DFT results

rev-vdW-DF2 gives a 5-atom Cu cluster on α-cristobalite SiO2(101) at 4.9 F nm⁻² (before reaction with the surface) (remark: the same calculation in r2SCAN+rVV10 missed its lab check; the program warned about an electronic state) an energy of the heaped or upright form less the flat-lying form of 0.07 eV.